With HSE06 on r2SCAN+rVV10 geometries, we obtain for a freestanding HfO2 membrane with (110) faces and 8 cation layers, derived from the monoclinic P21/c polymorph (38 Å² surface cell, each side modified by 1 × (−3 O, +2 N)) (remark: not checked against measurements) a surface energy (mean of both faces, relative to the crystal and free NH3 and H2O at 0 K) of 3.5 J/m², an energy relative to the bulk monoclinic (P21/c) phase and free NH3 and H2O at 0 K of 1022.2 meV per cation, an energy change from the bare film (per 3 O replaced by 2 N, taking up NH3 and giving off H2O, negative if favorable) of 4.609 eV, a magnitude of the difference between its faces' vacuum levels of 0.00 eV and a change in ionisation energy from the bare film (from the bulk band edge, mean of both faces) of 0.04 eV.
Calculations on a slab model of the antipolar orthorhombic Pbca ZrO2 (211) surface (free-standing, 5 cation layers) (indexing cell: 10.1 × 5.3 × 5.1 Å, in-plane lattice: relaxed, reference area: as cut, surfaces: bare) with one-shot HSE06 on r2SCAN+rVV10 orbitals and geometries (remark: not checked against measurements) yield a surface energy (mean of both faces) of 1.1 J/m², an energy relative to the bulk monoclinic (P21/c) phase of 364.2 meV per cation and an energy of the crystal that it was cut from relative to the bulk monoclinic (P21/c) phase of 54.5 meV per cation.
Calculations on a slab model of the orthorhombic Pca21 Hf0.5Zr0.5O2 (001) surface (free-standing, 8 cation layers) (polar along c, Hf and Zr ordered in alternate layers, positive face with 2 adsorbed H2O minus 1 H⁺, negative face with 2 adsorbed H2O plus 1 H⁺, all per 26 Å²) with PBEsol on r2SCAN+rVV10 geometries (remark: not checked against measurements) yield a surface energy (mean of both faces, relative to the crystal and free H2O at 0 K) of -0.3 J/m², an energy relative to the bulk monoclinic (P21/c) phase and free H2O at 0 K of -4.5 meV per cation and an energy of the crystal that it was cut from relative to the bulk monoclinic (P21/c) phase of 55.8 meV per cation.